When KInSnCl6 (P312) is calculated with r2SCAN+rVV10, the mn* parallel to the (001) plane is 1.1 m_e and the c-axis electron effective mass is 0.90 m_e.